Task: estimate the transition-state theory on HSE06-D3(BJ)//r2SCAN+rVV10 with a ωB97M-V cluster correction result for the etch step (*Si)3Si• + PF5(g) → (*Si)3SiF + PF4(g) (the dangling bond taking F from PF5) on Si(111), with one H on each top Si atom (1.15 nm² cell) (remark: r2SCAN+rVV10 missed its lab check on barriers; semilocal DFT tends to lower or remove radicals' barriers).
Answer: log10 of the rate of crossing the barrier in s⁻¹ (from the gas at 1 Torr, per free site, 25 °C) -14.1, log10 of the rate of crossing the barrier in s⁻¹ (from the gas at 1 Torr, per free site, 250 °C) -6.9, log10 of the rate of crossing the barrier in s⁻¹ (from the gas at 1 Torr, per free site, 600 °C) -2.8, log10 of the rate constant of crossing the barrier in s⁻¹ (from the adsorbed state, 25 °C) -6.5 and log10 of the rate constant of crossing the barrier in s⁻¹ (from the adsorbed state, 250 °C) 1.8

Q: What does transition-state theory on rev-vdW-DF2//r2SCAN+rVV10 give for the etch step (*Ge)2(*SiH)GeF + HF(g) → (*Ge)(*SiH)GeF2 + *GeH (HF breaking the Ge-Ge back bond) on Si0.5Ge0.5(100)-(2×1), with one H on each dimer atom (1.22 nm² cell) (remark: r2SCAN+rVV10 missed its lab check on barriers; one random arrangement of the alloy)?
A: The log10 of the rate of crossing the barrier in s⁻¹ (from the gas at 1 Torr, per free site, 25 °C) is -14.8, the log10 of the rate of crossing the barrier in s⁻¹ (from the gas at 1 Torr, per free site, 250 °C) is -7.2, the log10 of the rate of crossing the barrier in s⁻¹ (from the gas at 1 Torr, per free site, 600 °C) is -3.0, the log10 of the rate constant of crossing the barrier in s⁻¹ (from the adsorbed state, 25 °C) is -12.8, the log10 of the rate constant of crossing the barrier in s⁻¹ (from the adsorbed state, 250 °C) is -2.0 and the log10 of the rate constant of crossing the barrier in s⁻¹ (from the adsorbed state, 600 °C) is 3.8.

Task: estimate the transition-state theory on HSE06-D3(BJ)//r2SCAN+rVV10 result for the reaction NH3(g) → NH2* + H* (dissociative adsorption) at two bonded surface atoms (bare Ge and bare Ge) on H/Ge(110) surface, H-covered everywhere but the reaction site (lateral cell area of 1.36 nm²) (remark: r2SCAN+rVV10 missed its lab check on barriers).
Answer: log10 of the rate of crossing the barrier in s⁻¹ (from the gas at 1 Torr, per free site, 300 °C) -1.2, log10 of the rate of crossing the barrier in s⁻¹ (from the gas at 1 Torr, per free site, 400 °C) -0.7, log10 of the rate of crossing the barrier in s⁻¹ (from the gas at 1 Torr, per free site, 500 °C) -0.3, log10 of the rate constant of crossing the barrier in s⁻¹ (from the adsorbed state, 300 °C) -0.2, log10 of the rate constant of crossing the barrier in s⁻¹ (from the adsorbed state, 400 °C) 1.7 and log10 of the rate constant of crossing the barrier in s⁻¹ (from the adsorbed state, 500 °C) 3.1

Task: estimate the transition-state theory on rev-vdW-DF2//r2SCAN+rVV10 result for the etch step F2(g) → F (near the surface, with no covalent bond to it) + F (on the site's own Si), with none of the surface's bonds parted, where F isn't free, but shares its unpaired electron with O, 2.1 Å away (the first reaction of F2 near the Si-O back bond of (*O)3SiF) on hydroxylated (101) surface of α-cristobalite SiO2 with 4.9 single silanol groups nm⁻² (A = 1.63 nm² per surface cell) (remark: r2SCAN+rVV10 missed its lab check on barriers; a lower path may exist; a spin crossing wasn't calculated; another bond may react more easily).
Answer: log10 of the rate of crossing the barrier in s⁻¹ (from the gas at 1 Torr, per free site, 25 °C) -12.1, log10 of the rate of crossing the barrier in s⁻¹ (from the gas at 1 Torr, per free site, 250 °C) -5.6, log10 of the rate of crossing the barrier in s⁻¹ (from the gas at 1 Torr, per free site, 600 °C) -1.9 and log10 of the rate constant of crossing the barrier in s⁻¹ (from the adsorbed state, 25 °C) -5.0

Task: estimate the transition-state theory on ωB97M-V//r2SCAN+rVV10 result for the reaction GaCH3(g) + H* → GaH(CH3)* (insertion in a surface bond) at a surface Al atom on H/AlN(0001) (θ_H = 0.75 ML, cell area 1.00 nm²) (remark: not checked against measurements; the saddle may be that of another motion).
Answer: log10 of the rate of crossing the barrier in s⁻¹ (from the gas at 1 Torr, per free site, 1600 °C) 4.3, log10 of the rate constant of crossing the barrier in s⁻¹ (from the adsorbed state, 1100 °C) 7.1, log10 of the rate constant of crossing the barrier in s⁻¹ (from the adsorbed state, 1350 °C) 8.0 and log10 of the rate constant of crossing the barrier in s⁻¹ (from the adsorbed state, 1600 °C) 8.6

Task: estimate the transition-state theory on rev-vdW-DF2//r2SCAN+rVV10 result for the reaction SiH2Cl2(g) → SiHCl2* + H* (dissociative adsorption; SiHCl2 goes to the C atom and H to the Si atom) at the two atoms of one dimer (bare Si and bare C) on clean Si(001)-2×1 (2.36 nm² cell) (remark: r2SCAN+rVV10 missed its lab check on barriers).
Answer: log10 of the rate of crossing the barrier in s⁻¹ (from the gas at 1 Torr, per free site, 400 °C) 2.3, log10 of the rate of crossing the barrier in s⁻¹ (from the gas at 1 Torr, per free site, 600 °C) 2.1, log10 of the rate of crossing the barrier in s⁻¹ (from the gas at 1 Torr, per free site, 800 °C) 2.1, log10 of the rate of crossing the barrier in s⁻¹ (from the gas at 1 Torr, per free site, 1000 °C) 2.0, log10 of the rate constant of crossing the barrier in s⁻¹ (from the adsorbed state, 400 °C) 9.6 and log10 of the rate constant of crossing the barrier in s⁻¹ (from the adsorbed state, 600 °C) 10.1